compound & symmetry & system & method & remark & result & lab value \\
\hline
rhombohedral YCsS$_2$ & R-3m & (10-17) face & r²SCAN+rVV10 & - & surface energy σ 0.53 J/m² & - \\
monoclinic ordered Hf$_{0.5}$Zr$_{0.5}$O$_2$ & P2$_1$ & ion: Cu, by: interstitial, directions: 1 & a search for hops corrected in HSE06 (with a learned potential, which alone relaxed some or all structures) & here with no correction for the supercell's size & HSE06 diffusion barrier for interstitial copper along the most favourable path 1.03 eV & - \\
monoclinic VNbO$_4$ & P2$_1$/c & - & r²SCAN+U & - & calculated bandgap 1.26 eV & - \\
Sc3Hf4N8 & R-3m & - & r2SCAN & - & G 164 GPa; elastic modulus 393 GPa & - \\
trigonal Hf$_2$B$_3$Bi & P-3m1 & - & r2SCAN & - & magnetic moment per atom 0.00 μB/atom & - \\
MnFe2Sb2(PO4)6 & R-3 & - & r²SCAN+U & - & largest atom-resolved magnetic moment 4.43 μ_B; magnetization 0.13 T; energy of the lowest non-ferromagnetic order relative to the ferromagnetic state -5 meV per magnetic atom & - \\
Ti4PdZnGa10 & P4/mmm & - & r2SCAN & - & mass per unit volume 7.26 g/cm^3; E$_{compound}$ − E$_{competing}$ phases 23 meV per atom; cohesive energy of the solid 3.74 eV atom⁻¹; total density of states (TDOS) at E$_F$ 0.29 per eV per atom & - \\
trigonal Mg$_3$Si$_2$Te$_6$ & P-31c & - & r²SCAN+rVV10 & - & formation energy from the elements -0.61 eV atom⁻¹ & - \\
Fe7Pd3 & C2/m & - & r2SCAN & - & K$_0$ 175 GPa & - \\
W₂OsGa & No. 129 & - & r2SCAN & - & K$_0$ 279 GPa & - \\
B1 cadmium monosulfide & - & - & G0W0 with spin-orbit coupling & - & calculated bandgap 1.36 eV & CdS (greenockite, P63mc): band gap 2.4 eV \\
cubic TaAg$_3$S$_4$ & P-43m & - & r2SCAN & - & cell volume per atom 28.1 Å3/atom & - \\